Computed values

PBEsol gives CdTiO3 [Imma, orthorhombic] (remark: doubtful) a CBM effective mass of 0.79 m0. PBEsol predicts that Sc3InAlN5 [R3m] (+2% biaxial strain in the (0001) plane) has a strain perpendicular to the (0001) plane of -0.905 %.